NaAcPb2S4 in I4/mmm, #139 by B3PW91 => calculated band gap 1.87 eV
ordered In0.5Al0.5BP2 in Pmm2, #25, under 5 GPa pressure by LDA => volume 15.6 Å³ per atom
BaCu2O2 in I4_1/amd, #141, +6.75% shear, axes [001] and [100] by r2SCAN+D3(BJ) => energy relative to the unstrained cell 4.275 meV/atom, shear stress 1.276 GPa
Nb3W2Mo in P2/m, #10, +1.5% [001] uniaxial strain by r2SCAN+SOC => density of states within about 0.2 eV of the Fermi level 0.630 states/eV per atom
MgScCu2 in P63/mmc by r²SCAN => density of states within about 0.2 eV of the Fermi level 0.699 states/eV per atom, shear modulus (Hill average) 34.33 GPa, Young's modulus (Hill average) 90.97 GPa, elastic constant C11 131.5 GPa, elastic constant C12 65.35 GPa, elastic constant C13 57.94 GPa
SeS2 in C2, +1.5% uniaxial strain along [010] by MACE-MPA-0+D3(BJ) (machine-learned potential) (remark: doubtful: it relaxed to a cell whose proportions differ from the given one's by over 8%) => energy relative to the unstrained cell 0.129 meV/atom, uniaxial stress, positive in tension 0.098 GPa
Hg4MnSe2Te3 in Imm2 by vdW-DF2 (remark: not the ground state) => magnetic moment 0.49 μB per atom
Mg2Zn5S7 in R3m, #160 by r²SCAN => electron effective mass 0.21 electron masses
PbMg5Se6 in C2/m by SevenNet-l3i5 (machine-learned potential) => bulk modulus 58 GPa
hexagonal gallium telluride, +1.2% [1-100] uniaxial strain by rVV10 => density of states within about 0.2 eV of the Fermi level 0.028 states/eV per atom, energy relative to the unstrained cell 0.813 meV/atom, uniaxial stress, positive in tension 0.687 GPa
ordered Hf0.5Zr0.5N in P-3m1, #164 by r²SCAN => resistivity from phonons at 300 K (in the basal plane) 34.71 μΩ cm, resistivity from phonons at 300 K (along c) 9.238 μΩ cm, electron-phonon coupling constant λ 0.424, electrons' mean free path at 300 K 7.984 nm
CoAg7 in I4/mmm, on the lattice of CoPd7 by r²SCAN => density of states within about 0.2 eV of the Fermi level 0.285 states/eV per atom, spin polarisation near the Fermi level -11.91 %, largest spin moment on one atom 1.940 μB
NaBa2AgBr6 in R3, #146, under 2 GPa pressure by r²SCAN => calculated band gap 3.54 eV
Ga2SbTe4 in I4/m, #87 by PET-MAD-S 1.6 (machine-learned potential) => highest zone-centre vibration of the computed cell 231.4 cm⁻¹
La2YO3 in P-3m1, #164, ε_biax = +1.2% in the (0001) plane by PBEsol (remark: without LO-TO splitting) => highest zone-center phonon 368 cm⁻¹
Na2BaSrP2 in P-4m2 by r2SCAN+D3(BJ) => volume 30.3 Å³ per atom